{"compound": "TaW₂Mo₅", "space_group": "No. 139", "method": "rMS-RPBEl", "ΔHf [eV/atom]": -0.1}
{"compound": "Sr3Fe2O5", "space_group": "Immm", "method": "r2SCAN", "remark": "without LO-TO splitting", "highest phonon wavenumber at q = 0 (without LO–TO splitting) [1/cm]": 517}
{"compound": "Sn₃Ge₅", "space_group": "No. 160", "method": "PET-MAD-S 1.6 (machine-learned potential)", "V/N [Å3/atom]": 28}
{"compound": "LaLuO₃", "space_group": "No. 62", "system": "-2% uniaxial deformation along [100]", "method": "PET-OMat-S (machine-learned potential)", "E_strain [meV atom⁻¹]": 3.519, "σ_uniaxial (tensile > 0) [GPa]": -3.806}
{"compound": "Zr₄InSnN₂", "space_group": "No. 187", "method": "PET-OMat-S (machine-learned potential)", "Voigt–Reuss–Hill shear modulus [GPa]": 64.13, "Young's modulus (Voigt–Reuss–Hill average) [GPa]": 164.9, "C11 [GPa]": 201.5, "C12 [GPa]": 94.39, "C13 [GPa]": 86.24, "C33 [GPa]": 219.2}
{"compound": "BaIn₂O₂", "space_group": "No. 141", "method": "PBEsol", "V/N [Å3/atom]": 23}
{"compound": "Pb₂GeSi₇", "space_group": "No. 160", "method": "SOGGA", "DOS near EF (about ±0.2 eV) [states/eV per atom]": 0.126}
{"compound": "Zr2NiSn", "space_group": "P21/m", "method": "MACE-MPA-0 (machine-learned potential)", "V/N [Å3/atom]": 20}